Simulation summary

DD-PBE0 on HSE06 geometries gives the point defect S_Si in diamond cubic silicon (space group Fd3̄m) (charge +1, spin 1/2, about C3v symmetry, nucleus: Si with 4 Si at 2.36 to 2.37 Å, 8.06 Å from the atom with the most spin, mean of 3 alike) (remark: the isotropic part lacks core polarization) a Si-29 contact hyperfine constant of -11.7 MHz and a b(²⁹Si) (A∥ = a + 2b) of -0.36 MHz.
r2SCAN on HSE06 geometries predicts that Mg on Si's site in beta-Si3N4 (space group P63/m) (charge 0, spin 1, about Cs symmetry, nucleus: Si with 4 N at 1.72 to 1.74 Å, 1.74 Å from the atom with the most spin) (remark: the isotropic part lacks core polarization) has a Si-29 contact hyperfine constant of 14.3 MHz and a b(²⁹Si) (A∥ = a + 2b) of -0.12 MHz.
DD-PBE0 on HSE06 geometries predicts that the Fᵢ-Fᵢ associate in 4H-silicon carbide (4H polytype, charge -1, spin 1/2, about Cs symmetry, nucleus: Si with 4 C at 1.81 to 1.90 Å, 1.81 Å from the atom with the most spin, mean of 2 alike) (remark: this charge is never the stable one; the isotropic part lacks core polarization) has a Si-29 contact hyperfine constant of 21.8 MHz and a b(²⁹Si) (A∥ = a + 2b) of 0.65 MHz.
r2SCAN on HSE06 geometries gives Ge on Si's site next to interstitial O in alpha-quartz SiO2 (space group P3221) (charge +1, spin 1/2, about C1 symmetry, nucleus: Si with 4 O at 1.61 to 1.64 Å, 3.22 Å from the atom with the most spin) (remark: the isotropic part lacks core polarization) a Si-29 contact hyperfine constant of -0.41 MHz and a b(²⁹Si) (A∥ = a + 2b) of -0.37 MHz.
HSE gives the V_N-V_Si associate in disilicon dinitride oxide (Si₂N₂O) (space group Cmc2₁) (charge +1, spin 1, about C1 symmetry, nucleus: Si with 1 O at 1.61 Å and 3 N at 1.70 to 1.95 Å, 6.61 Å from the atom with the most spin) (remark: the isotropic part lacks core polarization) a Si-29 contact hyperfine constant of -6.82 MHz and a b(²⁹Si) (A∥ = a + 2b) of -1.25 MHz.